DFT results

At the HISS level, a Si dangling bond (backed by two Ge and one O) with Sb in place of the Si near the interface of HfO2/SiO2 on Si0.75Ge0.25(001) strained to Si (0.4 Å into the Si0.75Ge0.25 from interface 4, the lower (001) face of Si0.75Ge0.25 against SiO2) (remark: one site in one model; shallow levels aren't counted) shows a stable charge state for EF from EV to EC in Si0.75Ge0.25 of 0.00 e. At the HISS level, a Si dangling bond (backed by two Si and one Ge) with added F near the interface of SiO2 on Si0.75Ge0.25(110) strained to Si (0.9 Å into the Si0.75Ge0.25 from interface 2) (remark: one site in one model; shallow levels aren't counted; a lower structure may be missing) shows a stable charge state for EF from EV to EC in Si0.75Ge0.25 of 0.00 e.